First-principles data

| Compound | Symmetry | Case | Functional | Remark | Result | measured |
|---|---|---|---|---|---|---|
| fluorite-type PtAl2 | Fm-3m | Bi substituting for Al, 1 in 16 | vdW-DF-C09 | doubtful: it includes the strain energy of another functional's geometry | substitutional energy 1.91 eV | - |
| W$_{2}$Pt$_{3}$Pd | #25 | - | r2SCAN meta-GGA | - | a 2.771 Å; b 3.948 Å; length of lattice vector c 8.272 Å | - |
| AlBN$_{2}$ | #115 | neutral $\mathrm{V_{B}}$, 32-atom supercell | r2SCAN meta-GGA | doubtful: the cell, or its vacuum, may be too small for this result | net μ$_{spin}$ per cell 0.999 Bohr magnetons; maximum local spin moment 0.355 Bohr magnetons | - |
| Ti$_{3}$Mo$_{4}$RuN$_{8}$ | #8 | neutral $\mathrm{V_{Mo}}$ (site 3 of 4), 32-atom supercell | r2SCAN+D3(BJ) | - | D(E) averaged from about 0.4 eV below to about 0.4 eV above E$_{F}$ 0.335 states/eV per atom | - |
| 2H-zinc sulfide | - | - | GW (G₀W₀@r2SCAN) | - | theoretical largest E$_{g}$ near the Fermi energy 3.576 eV; theoretical energy of the lowest unoccupied state relative to the highest occupied state 3.576 eV | band gap 3.91 eV (2H, 2 K, gap at Gamma) |
| Sr$_{2}$Pd$_{3}$InSn$_{4}$ | #115 | neutral $\mathrm{V_{Pd}}$ (8-fold site), 30-atom supercell | r2SCAN meta-GGA | - | average nearest-neighbor outward relaxation at the defect site 0.070 Å; max. displacement of host atoms 0.182 Å | - |
| Ta7Mo | Pmmm | W substituting for Ta (site 4 of 5), 1 in 28 | r2SCAN+SOC | doubtful: it includes the strain energy of another functional's geometry | substitutional energy -0.05 eV | - |
| In$_{2}$GaAl$_{3}$N$_{6}$ | #146 | $\mathrm{P_{N}}$ (site 2 of 4), substituted fraction x = 1/24 | HSE06 hybrid DFT | - | theoretical largest E$_{g}$ near the Fermi energy 2.325 eV; theoretical energy of the lowest unoccupied state relative to the highest occupied state 2.325 eV | - |
| Ca$_{2}$PtAu | #11 | - | PET-MAD-S 1.6 (machine-learned potential) | - | enthalpy of formation -0.92 eV atom⁻¹ | - |
| NaFeF3 | Pnma | (001) surface, 8.1 Å film | HISS | - | ionization energy 6.31 eV | - |
| TaW$_{2}$S$_{5}$Se | #8 | $\mathrm{P_{S}}$ (site 3 of 3), 5% P-doped | HSE06+D3(BJ) | doubtful: this method may have relaxed the cell to another structure than the given one | D(E) averaged from about 0.4 eV below to about 0.4 eV above E$_{F}$ 0.259 states/eV per atom | - |
| Y$_{4}$AuAg$_{3}$ | #123 | neutral $\mathrm{V_{Ag}}$ (site 1 of 2), relative to the pure elements, supercell of 32 atoms | r2SCAN+SOC | doubtful: it includes the strain energy of another functional's geometry | formation energy 1.41 eV | - |
| VMo$_{2}$TaS$_{8}$ | #25 | - | PBEsol+DMFT | - | largest screened d-shell local moment in the paramagnetic phase 0.284 Bohr magnetons; largest instantaneous d-electron local moment 1.799 Bohr magnetons | - |
| Ga$_{6}$AlN$_{7}$ | #8 | neutral $\mathrm{V_{N}}$ (site 2 of 7), relative to the pure elements, supercell of 28 atoms | HSE06 hybrid DFT | doubtful: it includes the strain energy of another functional's geometry | formation energy 4.10 eV | - |
| hexagonal Gd2O2S | P-3m1 | (11-20) surface, 5.7 Å film | r2SCAN meta-GGA | - | net magnetic moment μ 2.80 Bohr magnetons per atom | - |
| AgF$_{3}$ (silver trifluoride) | #204 | neutral $\mathrm{V_{F}}$, 32-site supercell, μ_F at the F-rich limit | SevenNet-l3i5 (machine-learned potential) | doubtful | formation energy 0.84 eV | - |
| La3Zn2Sn2 | Immm | neutral La vacancy (7-fold site), 35-atom cell, from the pure elements | r2SCAN+D3(BJ) | - | formation energy 3.05 eV | - |
| TaW$_{3}$ | #71 | (010) slab, film thickness 9.0 Å | rMS-RPBEl | doubtful: it includes the strain energy of another functional's geometry | γ$_{surf}$ 3.28 J/m2 | - |
| Ta$_{7}$Cr$_{6}$ | - | film with its surfaces parallel to the (10$\bar{1}$1) planes, approximately 8 Å thick, with W on the outermost Cr sites | DFT (PBEsol) | - | work function Φ 4.26 eV | - |
| NbFePd14 | P4/mmm | neutral iron-on-palladium antisite defect (site 4 of 5), cell size N_atoms = 32 | HSE12s | doubtful: the cells may be in different spin or electronic states, so their differences needn't come from the stated change | D(E) averaged from about 0.4 eV below to about 0.4 eV above E$_{F}$ 0.452 states/eV per atom; spin polarisation of the electronic states near the Fermi level -19.71 %; net μ$_{spin}$ per cell 13.33 Bohr magnetons; maximum local spin moment 3.765 Bohr magnetons | - |
| Cs$_{2}$LiFeCl$_{6}$ | #225 | - | PET-OMat-S (machine-learned potential) | not the ground state | V/N 27.2 Å^3/atom | - |
| Cu2ZnSnSeTe3 | Cm | (010) surface, 8.5 Å film | GAM | doubtful: it includes the strain energy of another functional's geometry | γ$_{surf}$ 0.33 J/m2 | - |
| RbSb$_{2}$Se$_{4}$ | #2 | (110) slab, film thickness 10.6 Å | PBEsol+D3 | - | electron affinity χ 3.15 eV | - |
| BaPtZnIn | #160 | $\mathrm{Al_{Pt}}$, substituted fraction x = 1/8 | MACE-MPA-0 (machine-learned potential) | - | substitutional energy 1.35 eV | - |